DFT results

formula	system	theory	remark	specific resistance added to the clean boundary's [fΩ m²]	specific resistance [fΩ m²]	mean electron reflection probability [%]	Landauer conductance per area [×10¹⁵ S/m²]
Mn at the Σ9 (114)[1-10] symmetric tilt grain boundary in fcc Rh	taking the place of rhodium atoms, 0.82 solute atoms per square nanometre	PBEsol + Landauer transport	the same calculation in r2SCAN missed its lab check on pure metals' clean boundaries; what a magnetic solute adds depends strongly on the functional; may not be converged	0.038	0.456	51.8	1.135
Ni at the fcc Cu Σ13(431)[-111] STGB	taking the place of copper atoms, 3.07 solute atoms per square nanometre	r²SCAN + Landauer transport	this method missed its lab check on pure metals' clean boundaries; the solute hardly binds there; the solute's site lies off the boundary plane; may not be converged	0.041	0.182	17.4	0.9555
N at the Σ5 (310)[001] symmetric tilt grain boundary in bcc W	interstitial, 6.3 solute atoms per nm²	PBEsol + Landauer transport	the same calculation in r2SCAN missed its lab check on pure metals' clean boundaries; the solute changed the boundary's structure; may not be converged	0.44	1.46	58.2	0.3973
Sc at the Σ3 (110) twist grain boundary in bcc Mo	substituting for Mo, 1.19 solute atoms per nm²	r²SCAN + Landauer transport	this method missed its lab check on pure metals' clean boundaries; the solute hardly binds there; the solute's site lies off the boundary plane; the solute changed the boundary's structure; may not be converged	0.115	0.875	50.3	0.5750
Cl substituting for Cu at the Σ5 (310)[001] symmetric tilt grain boundary in θ-CuAl2	2.2 at/nm² of solute	r²SCAN + Landauer transport	this method missed its lab check on pure metals' clean boundaries; may include another fault beside the boundary; the solute changed the boundary's structure; may not be converged	0.727	1.23	53.2	0.4324
phosphorus-containing Σ = 7 (321)[-111] symmetrical tilt boundary in face-centred cubic Ir	taking the place of iridium atoms, 1.21 solute atoms per square nanometre	PBEsol + Landauer transport	the same calculation in r2SCAN missed its lab check on pure metals' clean boundaries; may not be converged	0.015	0.738	59.9	0.8109